Computed values

compound & symmetry & system & method & remark & result \\
\hline
gallium(III) arsenide & - & B$_\text{Ga}$–O$_\text{As}$, ground-state structure at each charge state q & HSE & - & ΔV$_{rel}$ (q = +1, E$_F$ = E$_V$) -6.2 Å³; charge-state +1 relaxation volume, Fermi level pinned to the conduction band edge 12.7 Å³; lower bound over defect orientations of the formation energy change per unit tensile biaxial strain in the (001) plane, charge +1, Fermi level at VBM -7 meV/%; upper bound over defect orientations of the formation energy change per unit tensile biaxial strain in the (001) plane, charge +1, Fermi level at VBM 110 meV/%; minimum ∂E$_{form}$/∂ε over orientations, uniaxial tension along [110] with lateral relaxation, charge state +1, Fermi level at E$_v$ -24 meV/%; formation energy change per unit tensile strain under [110] uniaxial stress, highest value over orientations, q = +1, E$_F$ at the valence band maximum 64 meV/% \\
diamond cubic Si & Fd-3m & Rh on Si's site, in its lowest form at each charge & HSE & the spin is unsure & ΔV$_{rel}$ (q = -1, E$_F$ = E$_V$) -5.8 Å³; charge-state -1 relaxation volume, Fermi level pinned to the conduction band edge -3.0 Å³; lower bound over defect orientations of the formation energy change per unit tensile biaxial strain in the (001) plane, charge -1, Fermi level at VBM -39 meV/%; upper bound over defect orientations of the formation energy change per unit tensile biaxial strain in the (001) plane, charge -1, Fermi level at VBM 86 meV/%; minimum ∂E$_{form}$/∂ε over orientations, uniaxial tension along [110] with lateral relaxation, charge state -1, Fermi level at E$_v$ -111 meV/%; formation energy change per unit tensile strain under [110] uniaxial stress, highest value over orientations, q = -1, E$_F$ at the valence band maximum 75 meV/% \\
gallium(III) nitride & - & O$_\text{N}$, ground-state structure at each charge state q & HSE & not checked against measurements & ΔV$_{rel}$ (q = +1, E$_F$ = E$_V$) 0.7 Å³; charge-state +1 relaxation volume, Fermi level pinned to the conduction band edge 6.8 Å³; linear strain dependence of the formation energy under in-plane biaxial tension on (001), defect charge +1, Fermi level pinned at the valence band edge -42 meV/%; first derivative of the defect formation energy with respect to tensile strain, [100] uniaxial stress, q = +1, Fermi level pinned at the top of the valence band -14 meV/% \\
4H-SiC & P63mc & Ru on Si's site, in its lowest form at each charge & HSE & not checked against measurements & ΔV$_{rel}$ (q = -1, E$_F$ = E$_V$) 6.0 Å³; charge-state -1 relaxation volume, Fermi level pinned to the conduction band edge 5.6 Å³; linear strain dependence of the formation energy under in-plane biaxial tension on (001), defect charge -1, Fermi level pinned at the valence band edge -75 meV/%; first derivative of the defect formation energy with respect to tensile strain, [100] uniaxial stress, q = -1, Fermi level pinned at the top of the valence band -30 meV/% \\